crystal; symmetry; system; method; remark; result
In3 S2 Se2(010) surface; C2/m; d_slab = 3.9 Å; r²SCAN+D3(BJ)-ATM; -; DOS within ~0.2 eV of EF 0.643 states/eV per atom
Ni1 Pt1 Ru1 V1; Pmmm; -; DFT (r2SCAN); -; DOS within ~0.4 eV of EF 0.921 states/eV per atom
La1 Mg1 Pd2; R-3m; -; DFT (r2SCAN); -; "cell length a 4.535 Å; c 14.67 Å; density ρ 7.168 g/cc; mean nearest-neighbour (NN) spacing 2.802 Å; shortest interatomic distance d_min 2.700 Å"
β-SrHN(001) surface; -; d_slab = 11.1 Å; vdW-DF-cx; -; electron affinity 1.7 eV
Co3 Cu5 Ru2; P-6m2; -; DFT (r2SCAN); -; "DOS within ~0.4 eV of EF 0.678 states/eV per atom; spin polarization near EF -9.39 %; maximum local spin moment 1.825 Bohr magnetons"
La1 Pd6 Si4; P-6m2; point defect Bi_Si (9-fold site), substituted fraction x = 1/12; DFT (r2SCAN); -; DOS within ~0.4 eV of EF 0.433 states/eV per atom
Al6 La1 Mn2 Y1; Fm-3m; -; DFT (PBEsol); -; V/N 19 Å^3/atom
Mg2ScCu; P4mm; Zn substituting for Mg (4-fold site), 12.5% Zn; EV93; -; DOS within ~0.4 eV of EF 0.621 states/eV per atom
ZrSnTe4; Imma; (110) surface, 11.2 Å film; hybrid DFT (HSE06); doubtful: this k-mesh is coarse for a metal; electron affinity 5.2 eV
Mg5 Sc3(100) surface; I4/mmm; d_slab = 12.6 Å; hybrid DFT (HSE06); -; WF 3.7 eV
Co7 Ni3 Pd4; P3m1; point defect Pt_Pd (site 4 of 4), 25% Pt substitution; DFT (r2SCAN); -; "DOS within ~0.4 eV of EF 0.895 states/eV per atom; spin polarization near EF -62.06 %; total magnetic moment per cell 16.25 Bohr magnetons; maximum local spin moment 2.059 Bohr magnetons"
Fe1 Ni1 Pd1 Pt1(100) surface; I-4m2; d_slab = 5.7 Å; BEEF-vdW; -; WF 5.0 eV
Mo1 Ni2; P6/mmm; -; DFT (PBEsol); without LO-TO splitting; highest Γ-point phonon frequency 319 cm-1
Cs2 H2 Pd1; I4/mmm; point defect Rb_Cs, substituted fraction x = 1/10; SCAN+rVV10; doubtful: it includes the strain energy of another functional's geometry; ΔE_sub 0.1 eV
Y2SnTe4; C2/m; (001) surface, 20.3 Å film; DFT (r2SCAN); -; ionization potential 5.2 eV
Al3 Cu1 Ti4; P4/mmm; -; DFT (r2SCAN); -; DOS within ~0.4 eV of EF 0.826 states/eV per atom